Within HSE06 on r2SCAN geometries, a Ga atom (bonded to 4 O; 3.19 Å from the defect) at interstitial H (charge -1; as a hydroxyl; nearest metals Zn at 2.1 Å, Zn at 2.3 Å, Zn at 2.4 Å, In at 2.5 Å and In at 2.7 Å) in amorphous In-Ga-Zn oxide (In:Ga:Zn = 2:1:3) (remark: such values missed their lab check; a learned potential made the glass; the structure isn't a minimum in HSE06; metals trap two of the electrons, and in HSE06 such forms are almost never as stable as charge +1; includes a lasting rearrangement of the glass) is found to have a ⁷¹Ga quadrupolar coupling constant C_Q of 13.9 MHz.
Within HSE06-D3(BJ)//r2SCAN+rVV10 with a ωB97M-V cluster correction, the etch step (*Si)2(*SiF)SiF + Cl(g) → (*Si)2SiClF + *SiF• (Cl• breaking the Si-Si dimer bond) on Si(100)-(2×1) surface with every surface dimer terminated by one F per atom (1.18 nm² cell) (remark: not checked against measurements; without the halogen atom's spin-orbit coupling) is found to have a reaction energy ΔEr from the isolated reactants to the product of -2.21 eV.
Within HSE06, the (Y_Hf–Y_Hf) defect complex in orthorhombic HfO2 (hafnium oxide) (space group Pca21, orthorhombic) (charge -1, spin 1/2, about C1 symmetry, nucleus: O with 2 Hf at 2.12 to 2.15 Å, 1 O at 2.37 Å and 1 Y at 2.38 Å, with the most spin) (remark: this charge is never the stable one; the electron may be partly the host's own) is found to have a principal component of A(¹⁷O) with the smallest absolute value of 53.9 MHz, an intermediate-magnitude principal value of the ¹⁷O hyperfine tensor of 55.2 MHz, an oxygen-17 hyperfine interaction tensor eigenvalue farthest from zero of -258 MHz and a core-polarisation term of the isotropic ¹⁷O HFCC of 89.0 MHz.
Al(hfac)(CH3)2 adsorbed on Al/Cu-terminated η2-CuAl(001) (axes b < c < a) (hfac: hexafluoroacetylacetonate) was studied in rev-vdW-DF2, where its nearest-neighbour O_ads–Al_surf distance equals 1.92 Å, its nearest-neighbour C_ads–Al_surf distance equals 2.19 Å, its largest Al-C bond length inside the adsorbate equals 1.97 Å, its largest Al-O bond length inside the adsorbate equals 1.92 Å, its largest O-C bond length inside the adsorbate equals 1.46 Å and its longest C-C bond length in the adsorbate equals 1.52 Å.
the transition structure for formation of PtH(CH3)(CO)2 and AlH2(CH3) via gas-phase ligand exchange of Pt(CH3)2(CO)2 with AlH3 (singlet path) was studied in ωB97X-D3(BJ), where its length of the developing aluminum–carbon bond equals 2.39 Å and its Mayer bond order of the forming Al-C bond equals 0.30.
An O atom (neighbours Ga at 1.89 Å (which has 5 O), Ga at 1.91 Å (5 O), Zn at 2.09 Å (4 O), Zn at 2.32 Å (5 O); 3.71 Å from the defect) at an O vacancy (charge +2; the missing O was bonded to 1 Ga and 3 Zn; nearest metals Ga at 2.1 Å, Zn at 2.7 Å, Zn at 2.8 Å, Zn at 2.9 Å and Ga at 3.2 Å) in amorphous Ga-Zn oxide (Ga:Zn = 1:1) was studied in r2SCAN ΔSCF (remark: not checked against measurements; a learned potential made the glass; includes a lasting rearrangement of the glass; without the cell's charged background, about 0.2 eV higher per unit of positive charge), where its EB(O 1s) − ⟨EB(O 1s, defect-free film)⟩ equals -0.02 eV.
Within r2SCAN, Sc-substituted polar orthorhombic ZrO2 with Sc on 12.5% of cation sites and 3.12% of the O sites vacant to compensate it ((001) film at -2% biaxial strain, one quasi-random Zr28Sc4O62 cell) (remark: not checked against measurements; the polar phase is strongly distorted) is found to have an average high-frequency dielectric constant ε∞ of 4.94.
Within r2SCAN, Be-Sn co-doped h-BN-like GaN (25% Be, 25% Sn of cation sites), constrained to be planar (stress-free, one quasi-random Ga24Be12Sn12N48 cell) (remark: not checked against measurements) is found to have a unit-cell parameter a of 3.269 Å and a unit-cell edge c of 4.947 Å.